Q: What does DFT-HSE06 give for a neutral missing selenium atom (4-fold site) in monoclinic Cs2Li2ThSe4 (C2/m) (27-atom supercell, elemental reference states) (remark: doubtful: it includes the strain energy of another functional's geometry)?
A: The defect formation enthalpy ΔHf is 4.88 eV.

Task: estimate the DFT-r2SCAN result for a neutral missing magnesium atom (next to 3 Ag, 1 Ga and 10 Mg) in trigonal Mg6Ag2Ga (P-3m1) (36-atom supercell, elemental reference states) (remark: doubtful).
Answer: defect formation enthalpy ΔHf 0.45 eV

Q: What does DFT-PBEsol give for a neutral O vacancy (site 3 of 3) in LaTeO4F (C2/m) (28-atom cell, from the pure elements)?
A: The defect formation enthalpy ΔHf is 1.03 eV.

Task: estimate the SevenNet-l3i5 (machine-learned potential) result for neutral scandium on the ruthenium site in cubic K2ScRuO6 (Fm-3m) (40-atom supercell, elemental reference states).
Answer: defect formation enthalpy ΔHf -1.69 eV

Q: What does DFT-PBEsol give for neutral selenium on the molybdenum site (site 1 of 2) in a sheet of WMo2Se6 (27-atom supercell, elemental reference states)?
A: The defect formation enthalpy ΔHf is 5.24 eV.

Task: estimate the DFT-r2SCAN result for neutral chromium on the hafnium site in tetragonal HfCrAl6 (P4/mmm) (32-atom supercell, elemental reference states).
Answer: defect formation enthalpy ΔHf 1.71 eV

Task: estimate the DFT-r2SCAN result for a neutral Ru vacancy in MgRuAs (Pnma) (24-atom cell, from the pure elements).
Answer: defect formation enthalpy ΔHf 0.72 eV

Q: What does DFT (LDA) give for neutral germanium on the lead site in orthorhombic Ag2PbGeS4 (Ama2) (32-atom supercell, elemental reference states)?
A: The defect formation enthalpy ΔHf is 0.76 eV.